Relaxed structures from a DFT study of Mo on Ir's site at the 1/2⟨110⟩ 60° dislocation in Ir (Fm-3m)

They can include metastable forms and reference structures, such as a clean host or a free molecule. Learned potentials proposed many of the starting structures, and made any amorphous part.

The defect in the dipole's cell (Ir629Mo), relaxed in PBEsol with the first 426 atoms held:
630
Lattice="41.2196 0 -0.6772 1.2199 26.5685 0.7014 0 0 8.1259" pbc="T T T"
Ir 24.336 1.26 -0.314
Ir 26.027 3.374 -0.24
Ir 32.51 5.323 -0.163
Ir 27.737 5.492 -0.171
Ir 22.82 5.698 -0.175
Ir 37.247 5.254 -0.142
Ir 34.148 7.5 -0.118
Ir 38.822 7.468 -0.115
Ir 29.502 7.641 -0.119
Ir 24.94 7.872 -0.109
Ir 20.484 8.04 -0.073
Ir 35.735 9.694 -0.085
Ir 40.367 9.702 -0.11
Ir 31.114 9.81 -0.072
Ir 26.536 10.019 -0.053
Ir 16.011 7.983 0.024
Ir 21.998 10.23 -0.01
Ir 28.119 12.183 -0.007
Ir 23.564 12.403 0.025
Ir 17.475 10.246 0.074
Ir 19.005 12.484 0.07
Ir 25.146 14.57 0.064
Ir 15.953 14.682 0.139
Ir 20.551 14.695 0.09
Ir 26.728 16.74 0.107
Ir 22.118 16.889 0.12
Ir 12.946 10.178 0.213
Ir 14.444 12.432 0.158
Ir 11.351 14.57 0.23
Ir 23.715 19.074 0.159
Ir 25.382 21.24 0.206
Ir 11.497 7.925 0.259
Ir 9.859 12.287 0.304
Ir 27.056 23.379 0.269
Ir 23.893 25.694 0.313
Ir 8.376 9.992 0.387
Ir 5.27 12.09 0.448
Ir 6.76 14.384 0.36
Ir 2.274 7.549 0.544
Ir 6.922 7.704 0.468
Ir 3.773 9.811 0.503
Ir 3.997 3.19 0.607
Ir 0.762 5.301 0.563
Ir 5.506 5.436 0.586
Ir 7.292 1.122 0.678
Ir 8.803 3.365 0.669
Ir 10.305 5.602 0.677
Ir 12.145 1.304 0.775
Ir 17.028 1.386 0.948
Ir 13.699 3.519 0.879
Ir 21.9 1.357 1.022
Ir 18.641 3.585 1.041
Ir 26.766 1.15 1.052
Ir 28.447 3.265 1.122
Ir 23.597 3.489 1.104
Ir 15.245 5.711 1.092
Ir 34.88 5.274 1.2
Ir 39.614 5.263 1.228
Ir 30.131 5.398 1.186
Ir 25.317 5.599 1.183
Ir 20.22 5.746 1.175
Ir 36.484 7.469 1.239
Ir 41.159 7.496 1.235
Ir 31.819 7.558 1.235
Ir 27.206 7.746 1.238
Ir 18.258 8.008 1.315
Ir 22.705 7.995 1.259
Ir 33.421 9.737 1.276
Ir 38.051 9.682 1.26
Ir 28.818 9.905 1.289
Ir 24.265 10.141 1.319
Ir 30.401 12.073 1.334
Ir 19.733 10.259 1.379
Ir 25.842 12.299 1.363
Ir 21.284 12.469 1.398
Ir 27.432 14.466 1.405
Ir 22.851 14.649 1.43
Ir 6.988 25.452 1.382
Ir 13.752 7.978 1.495
Ir 15.216 10.219 1.49
Ir 16.726 12.467 1.462
Ir 13.652 14.636 1.533
Ir 18.251 14.704 1.465
Ir 24.428 16.827 1.468
Ir 15.171 16.891 1.512
Ir 19.802 16.921 1.481
Ir 12.038 19.034 1.535
Ir 26.037 19 1.513
Ir 16.707 19.131 1.51
Ir 21.382 19.122 1.511
Ir 8.789 21.141 1.481
Ir 13.537 21.285 1.504
Ir 18.272 21.353 1.531
Ir 10.291 23.387 1.456
Ir 15.081 23.522 1.514
Ir 11.82 25.629 1.454
Ir 12.154 12.372 1.579
Ir 9.054 14.484 1.645
Ir 10.546 16.768 1.584
Ir 7.398 18.868 1.626
Ir 23.007 21.306 1.554
Ir 24.653 23.467 1.613
Ir 19.867 23.557 1.579
Ir 16.652 25.742 1.564
Ir 21.483 25.749 1.647
Ir 9.222 7.81 1.74
Ir 10.664 10.097 1.656
Ir 7.565 12.187 1.735
Ir 26.309 25.604 1.682
Ir 6.079 9.893 1.807
Ir 1.602 3.119 1.934
Ir 3.131 5.362 1.928
Ir 4.603 7.618 1.871
Ir 1.461 9.747 1.895
Ir 2.972 12.011 1.86
Ir 4.875 1.031 1.997
Ir 6.399 3.274 1.99
Ir 7.892 5.521 1.958
Ir 9.719 1.218 2.072
Ir 11.224 3.461 2.081
Ir 14.583 1.353 2.225
Ir 19.468 1.397 2.347
Ir 16.165 3.555 2.34
Ir 12.782 5.647 2.277
Ir 24.336 1.26 2.395
Ir 21.138 3.581 2.435
Ir 26.027 3.374 2.469
Ir 32.51 5.323 2.546
Ir 27.737 5.492 2.538
Ir 17.706 5.741 2.507
Ir 22.82 5.698 2.534
Ir 37.247 5.254 2.567
Ir 34.148 7.5 2.59
Ir 38.822 7.468 2.594
Ir 29.502 7.641 2.589
Ir 24.94 7.872 2.6
Ir 20.484 8.04 2.636
Ir 35.735 9.694 2.624
Ir 40.367 9.702 2.598
Ir 31.114 9.81 2.636
Ir 16.011 7.983 2.732
Ir 26.536 10.019 2.656
Ir 21.998 10.23 2.698
Ir 28.119 12.183 2.702
Ir 23.564 12.403 2.733
Ir 17.475 10.246 2.783
Ir 19.005 12.484 2.778
Ir 25.146 14.57 2.772
Ir 15.953 14.682 2.848
Ir 20.551 14.695 2.799
Ir 26.728 16.74 2.816
Ir 17.486 16.921 2.847
Ir 22.118 16.889 2.828
Ir 11.166 21.22 2.848
Ir 7.888 23.301 2.78
Ir 12.688 23.464 2.837
Ir 9.407 25.544 2.772
Ir 12.946 10.178 2.922
Ir 14.444 12.432 2.867
Ir 11.351 14.57 2.938
Ir 12.857 16.839 2.896
Ir 9.711 18.96 2.923
Ir 14.371 19.093 2.871
Ir 19.045 19.142 2.863
Ir 23.715 19.074 2.867
Ir 25.382 21.24 2.915
Ir 15.905 21.333 2.87
Ir 20.639 21.343 2.898
Ir 17.475 23.554 2.904
Ir 14.233 25.7 2.857
Ir 11.497 7.925 2.968
Ir 9.859 12.287 3.013
Ir 8.244 16.68 2.993
Ir 27.056 23.379 2.977
Ir 22.258 23.529 2.953
Ir 23.893 25.694 3.022
Ir 19.07 25.762 2.969
Ir 8.376 9.992 3.096
Ir 6.76 14.384 3.069
Ir 6.922 7.704 3.177
Ir 3.773 9.811 3.212
Ir 5.27 12.09 3.156
Ir 3.997 3.19 3.316
Ir 0.762 5.301 3.272
Ir 5.506 5.436 3.295
Ir 2.274 7.549 3.253
Ir 7.292 1.122 3.386
Ir 8.803 3.365 3.377
Ir 10.305 5.602 3.386
Ir 12.145 1.304 3.484
Ir 13.699 3.519 3.587
Ir 17.028 1.386 3.657
Ir 21.9 1.357 3.731
Ir 18.641 3.585 3.749
Ir 26.766 1.15 3.761
Ir 28.447 3.265 3.831
Ir 23.597 3.489 3.813
Ir 15.245 5.711 3.801
Ir 34.88 5.274 3.908
Ir 39.614 5.263 3.937
Ir 30.131 5.398 3.894
Ir 25.317 5.599 3.892
Ir 20.22 5.746 3.883
Ir 36.484 7.469 3.947
Ir 41.159 7.496 3.944
Ir 31.819 7.558 3.943
Ir 27.206 7.746 3.947
Ir 18.258 8.008 4.023
Ir 22.705 7.995 3.968
Ir 33.421 9.737 3.985
Ir 38.051 9.682 3.968
Ir 28.818 9.905 3.998
Ir 24.265 10.141 4.028
Ir 30.401 12.073 4.043
Ir 19.733 10.259 4.088
Ir 25.842 12.299 4.071
Ir 21.284 12.469 4.106
Ir 27.432 14.466 4.114
Ir 22.851 14.649 4.139
Ir 6.988 25.452 4.091
Ir 13.752 7.978 4.203
Ir 15.216 10.219 4.199
Ir 16.726 12.467 4.17
Ir 13.652 14.636 4.241
Ir 18.251 14.704 4.174
Ir 24.428 16.827 4.177
Ir 15.171 16.891 4.221
Ir 19.802 16.921 4.19
Ir 12.038 19.034 4.244
Ir 26.037 19 4.222
Ir 16.707 19.132 4.218
Ir 21.382 19.122 4.219
Ir 8.789 21.141 4.19
Ir 13.537 21.285 4.213
Ir 18.272 21.353 4.239
Ir 10.291 23.387 4.164
Ir 15.081 23.522 4.222
Ir 11.82 25.629 4.163
Ir 12.154 12.372 4.288
Ir 10.546 16.768 4.292
Ir 7.398 18.868 4.335
Ir 23.007 21.306 4.263
Ir 24.653 23.467 4.322
Ir 19.867 23.557 4.287
Ir 16.652 25.742 4.273
Ir 9.222 7.81 4.449
Ir 10.664 10.097 4.365
Ir 7.565 12.187 4.444
Ir 9.054 14.484 4.353
Ir 26.309 25.604 4.39
Ir 21.483 25.749 4.355
Ir 6.079 9.893 4.516
Ir 1.602 3.119 4.642
Ir 3.131 5.362 4.637
Ir 4.603 7.618 4.579
Ir 1.461 9.747 4.604
Ir 2.972 12.011 4.569
Ir 4.875 1.031 4.705
Ir 6.399 3.274 4.699
Ir 7.892 5.521 4.667
Ir 9.719 1.218 4.78
Ir 11.224 3.461 4.79
Ir 14.583 1.353 4.933
Ir 16.165 3.555 5.048
Ir 12.782 5.647 4.985
Ir 24.336 1.26 5.103
Ir 19.468 1.397 5.056
Ir 21.138 3.581 5.144
Ir 26.027 3.374 5.178
Ir 27.737 5.492 5.246
Ir 17.706 5.741 5.216
Ir 22.82 5.698 5.243
Ir 32.51 5.323 5.254
Ir 37.247 5.254 5.275
Ir 34.148 7.5 5.299
Ir 38.822 7.468 5.302
Ir 29.502 7.641 5.298
Ir 24.94 7.872 5.308
Ir 20.484 8.04 5.344
Ir 35.735 9.694 5.333
Ir 40.367 9.702 5.307
Ir 31.114 9.81 5.345
Ir 16.011 7.983 5.441
Ir 26.536 10.019 5.365
Ir 21.998 10.23 5.407
Ir 28.119 12.183 5.411
Ir 23.564 12.403 5.442
Ir 17.475 10.246 5.492
Ir 19.005 12.484 5.487
Ir 25.146 14.57 5.481
Ir 20.551 14.695 5.508
Ir 26.728 16.74 5.525
Ir 22.118 16.889 5.537
Ir 7.888 23.301 5.489
Ir 12.688 23.464 5.546
Ir 9.407 25.544 5.481
Ir 12.946 10.178 5.63
Ir 14.444 12.432 5.576
Ir 11.351 14.57 5.647
Ir 15.953 14.682 5.556
Ir 12.857 16.839 5.605
Ir 17.486 16.921 5.556
Ir 9.711 18.96 5.631
Ir 14.371 19.093 5.58
Ir 19.045 19.142 5.572
Ir 23.715 19.074 5.576
Ir 11.166 21.22 5.557
Ir 25.382 21.24 5.623
Ir 15.905 21.333 5.579
Ir 20.639 21.343 5.607
Ir 17.475 23.554 5.613
Ir 14.233 25.7 5.565
Ir 11.497 7.925 5.676
Ir 9.859 12.287 5.722
Ir 8.244 16.68 5.702
Ir 27.056 23.379 5.686
Ir 22.258 23.529 5.662
Ir 23.893 25.694 5.73
Ir 19.07 25.762 5.678
Ir 8.376 9.992 5.804
Ir 6.76 14.384 5.778
Ir 6.922 7.704 5.885
Ir 3.773 9.811 5.921
Ir 5.27 12.09 5.865
Ir 3.997 3.19 6.024
Ir 0.762 5.301 5.981
Ir 5.506 5.436 6.003
Ir 2.274 7.549 5.961
Ir 7.292 1.122 6.095
Ir 8.803 3.365 6.086
Ir 10.305 5.602 6.094
Ir 12.145 1.304 6.192
Ir 13.699 3.519 6.296
Ir 17.028 1.386 6.366
Ir 21.9 1.357 6.439
Ir 26.766 1.15 6.47
Ir 28.447 3.265 6.539
Ir 23.597 3.489 6.521
Ir 18.641 3.585 6.458
Ir 15.245 5.711 6.509
Ir 34.88 5.274 6.617
Ir 39.614 5.263 6.645
Ir 30.131 5.398 6.603
Ir 25.317 5.599 6.6
Ir 20.22 5.746 6.592
Ir 36.484 7.469 6.656
Ir 41.159 7.496 6.652
Ir 31.819 7.558 6.652
Ir 27.206 7.746 6.655
Ir 18.258 8.008 6.732
Ir 22.705 7.995 6.677
Ir 33.421 9.737 6.694
Ir 38.051 9.682 6.677
Ir 28.818 9.905 6.707
Ir 24.265 10.141 6.737
Ir 19.733 10.259 6.796
Ir 30.401 12.073 6.752
Ir 25.842 12.299 6.78
Ir 21.284 12.469 6.815
Ir 27.432 14.466 6.823
Ir 22.851 14.649 6.848
Ir 6.988 25.452 6.799
Ir 13.752 7.978 6.912
Ir 15.216 10.219 6.908
Ir 16.726 12.467 6.879
Ir 18.251 14.704 6.882
Ir 24.428 16.827 6.886
Ir 15.171 16.891 6.929
Ir 19.802 16.921 6.899
Ir 26.037 19 6.931
Ir 16.707 19.132 6.927
Ir 21.382 19.122 6.928
Ir 8.789 21.141 6.899
Ir 13.537 21.285 6.922
Ir 18.272 21.353 6.948
Ir 10.291 23.387 6.873
Ir 15.081 23.522 6.931
Ir 11.82 25.629 6.871
Ir 12.154 12.372 6.997
Ir 13.652 14.636 6.95
Ir 10.546 16.768 7.001
Ir 7.398 18.868 7.043
Ir 12.038 19.034 6.952
Ir 23.007 21.306 6.971
Ir 24.653 23.467 7.03
Ir 19.867 23.557 6.996
Ir 16.652 25.742 6.982
Ir 10.664 10.097 7.074
Ir 9.054 14.484 7.062
Ir 26.309 25.604 7.099
Ir 21.483 25.749 7.064
Ir 9.222 7.81 7.158
Ir 6.079 9.893 7.224
Ir 7.565 12.187 7.153
Ir 3.131 5.362 7.346
Ir 4.603 7.618 7.288
Ir 1.461 9.747 7.313
Ir 2.972 12.011 7.277
Ir 4.875 1.031 7.414
Ir 1.602 3.119 7.351
Ir 6.399 3.274 7.407
Ir 7.892 5.521 7.376
Ir 9.719 1.218 7.489
Ir 11.224 3.461 7.498
Ir 14.583 1.353 7.642
Ir 12.782 5.647 7.694
Ir 19.468 1.397 7.765
Ir 16.165 3.555 7.757
Ir 21.138 3.581 7.852
Ir 17.706 5.741 7.925
Ir 7.888 23.301 8.198
Ir 9.407 25.544 8.19
Ir 12.857 16.839 8.313
Ir 17.486 16.921 8.265
Ir 9.711 18.96 8.34
Ir 14.371 19.093 8.289
Ir 19.045 19.142 8.28
Ir 11.166 21.22 8.266
Ir 15.905 21.333 8.287
Ir 20.639 21.343 8.316
Ir 12.688 23.464 8.254
Ir 17.475 23.554 8.321
Ir 14.233 25.7 8.274
Ir 8.244 16.68 8.411
Ir 22.258 23.529 8.371
Ir 19.07 25.762 8.387
Ir 34.021 0.873 -0.264
Ir 29.192 1.039 -0.292
Ir 38.849 0.855 -0.187
Ir 35.644 3.057 -0.194
Ir 30.856 3.168 -0.223
Ir 40.43 3.071 -0.13
Ir 37.292 11.901 -0.064
Ir 38.823 14.136 -0.057
Ir 40.333 16.385 -0.076
Ir 41.799 18.624 -0.053
Ir 32.692 11.983 -0.032
Ir 34.264 14.154 0.003
Ir 29.709 14.35 0.037
Ir 35.822 16.348 0.025
Ir 31.286 16.508 0.081
Ir 32.857 18.649 0.143
Ir 37.284 18.613 0.118
Ir 28.339 18.902 0.157
Ir 35.281 20.86 0.21
Ir 30.176 21.049 0.208
Ir 40.23 20.878 0.266
Ir 36.86 23.002 0.326
Ir 31.908 23.154 0.282
Ir 28.732 25.498 0.338
Ir 3.663 16.477 0.443
Ir 38.47 25.216 0.426
Ir 33.606 25.27 0.364
Ir 2.171 14.212 0.515
Ir 41.78 23.062 0.47
Ir 2.466 0.951 0.605
Ir 0.67 11.953 0.553
Ir 36.434 0.847 1.118
Ir 31.609 0.939 1.075
Ir 33.254 3.093 1.146
Ir 38.035 3.05 1.188
Ir 34.992 11.923 1.309
Ir 39.589 11.916 1.266
Ir 36.544 14.123 1.334
Ir 41.103 14.161 1.253
Ir 38.083 16.344 1.333
Ir 3.981 20.987 1.342
Ir 2.133 25.277 1.275
Ir 31.985 14.237 1.375
Ir 33.554 16.401 1.413
Ir 39.539 18.614 1.401
Ir 5.486 23.211 1.388
Ir 29.013 16.632 1.451
Ir 35.073 18.57 1.484
Ir 30.616 18.786 1.507
Ir 32.6 20.933 1.574
Ir 37.794 20.854 1.56
Ir 27.77 21.152 1.564
Ir 29.473 23.276 1.63
Ir 5.949 16.578 1.71
Ir 34.353 23.033 1.657
Ir 39.32 23.04 1.734
Ir 31.162 25.384 1.701
Ir 4.466 14.287 1.793
Ir 36.022 25.233 1.756
Ir 40.912 25.238 1.849
Ir 0.05 0.888 1.906
Ir 1.384 16.413 1.885
Ir 2.838 18.655 1.85
Ir 34.02 0.871 2.448
Ir 29.192 1.038 2.416
Ir 1.522 20.94 2.447
Ir 38.85 0.854 2.52
Ir 35.644 3.057 2.515
Ir 30.854 3.168 2.486
Ir 40.429 3.07 2.578
Ir 37.291 11.901 2.645
Ir 40.34 16.383 2.633
Ir 32.692 11.982 2.676
Ir 38.824 14.132 2.654
Ir 34.264 14.155 2.711
Ir 29.709 14.35 2.745
Ir 35.822 16.351 2.735
Ir 41.801 18.631 2.654
Ir 3.06 23.122 2.669
Ir 4.564 25.36 2.693
Ir 31.286 16.508 2.79
Ir 37.296 18.601 2.813
Ir 6.395 21.055 2.808
Ir 32.855 18.648 2.852
Ir 28.337 18.901 2.866
Ir 35.23 20.864 2.926
Ir 30.162 21.049 2.92
Ir 40.251 20.882 2.972
Ir 36.829 23.011 3.041
Ir 31.897 23.158 2.993
Ir 28.733 25.498 3.047
Ir 5.106 18.753 3.078
Ir 38.46 25.212 3.132
Ir 33.597 25.268 3.074
Ir 2.171 14.212 3.224
Ir 3.664 16.476 3.151
Ir 41.79 23.069 3.179
Ir 2.465 0.951 3.312
Ir 0.67 11.955 3.262
Ir 36.434 0.846 3.83
Ir 31.609 0.939 3.785
Ir 38.036 3.049 3.897
Ir 33.253 3.094 3.851
Ir 34.992 11.923 4.017
Ir 39.589 11.916 3.974
Ir 36.544 14.124 4.043
Ir 41.103 14.161 3.963
Ir 38.084 16.352 4.039
Ir 2.136 25.28 3.981
Ir 31.985 14.237 4.083
Ir 33.554 16.4 4.122
Ir 39.539 18.622 4.111
Ir 3.979 20.986 4.051
Ir 5.485 23.212 4.098
Ir 29.013 16.632 4.16
Ir 35.076 18.568 4.186
Ir 30.616 18.788 4.218
Ir 32.596 20.93 4.268
Ir 37.802 20.872 4.32
Ir 27.77 21.152 4.273
Ir 29.471 23.275 4.34
Ir 5.949 16.578 4.419
Ir 34.35 23.029 4.367
Ir 39.331 23.05 4.44
Ir 36.016 25.233 4.445
Ir 31.163 25.383 4.413
Ir 4.465 14.287 4.502
Ir 0.052 0.889 4.614
Ir 1.384 16.413 4.594
Ir 2.838 18.651 4.559
Ir 40.915 25.244 4.56
Ir 29.192 1.039 5.125
Ir 1.523 20.94 5.141
Ir 34.021 0.871 5.159
Ir 38.85 0.855 5.228
Ir 35.643 3.057 5.224
Ir 30.856 3.168 5.194
Ir 40.43 3.07 5.287
Ir 40.337 16.384 5.339
Ir 37.292 11.902 5.354
Ir 32.692 11.983 5.385
Ir 38.823 14.136 5.363
Ir 34.263 14.154 5.42
Ir 35.822 16.352 5.446
Ir 41.798 18.639 5.368
Ir 3.055 23.123 5.377
Ir 4.564 25.359 5.402
Ir 29.709 14.35 5.453
Ir 31.286 16.509 5.498
Ir 37.292 18.61 5.512
Ir 6.395 21.055 5.516
Ir 32.859 18.65 5.559
Ir 28.339 18.902 5.575
Ir 35.282 20.865 5.634
Ir 30.173 21.048 5.633
Ir 40.235 20.893 5.678
Ir 31.904 23.152 5.704
Ir 5.105 18.754 5.788
Ir 36.868 23.009 5.765
Ir 38.473 25.218 5.843
Ir 33.604 25.27 5.783
Ir 28.733 25.497 5.756
Ir 2.17 14.212 5.933
Ir 3.663 16.477 5.861
Ir 41.781 23.073 5.889
Ir 2.467 0.952 6.021
Ir 0.67 11.952 5.971
Ir 36.435 0.845 6.537
Ir 31.611 0.938 6.493
Ir 38.036 3.048 6.605
Ir 33.251 3.098 6.561
Ir 34.992 11.925 6.726
Ir 39.59 11.915 6.683
Ir 41.103 14.162 6.671
Ir 38.082 16.364 6.749
Ir 2.137 25.279 6.689
Ir 36.545 14.127 6.751
Ir 31.984 14.237 6.792
Ir 33.554 16.4 6.831
Ir 39.535 18.661 6.825
Ir 3.969 20.986 6.76
Ir 5.482 23.21 6.807
Ir 29.014 16.631 6.869
Ir 35.077 18.564 6.895
Ir 30.616 18.783 6.925
Mo 37.78 20.839 6.999
Ir 32.668 20.936 6.984
Ir 27.768 21.151 6.982
Ir 29.471 23.273 7.048
Ir 5.95 16.578 7.127
Ir 34.365 23.035 7.076
Ir 39.29 23.018 7.143
Ir 31.162 25.384 7.12
Ir 4.465 14.286 7.21
Ir 36.035 25.214 7.163
Ir 0.052 0.889 7.323
Ir 1.381 16.413 7.303
Ir 2.836 18.653 7.269
Ir 40.939 25.258 7.274
Ir 1.471 20.933 7.849
Ir 3.041 23.114 8.084
Ir 4.558 25.356 8.111
Ir 6.397 21.056 8.224
Ir 5.105 18.755 8.495
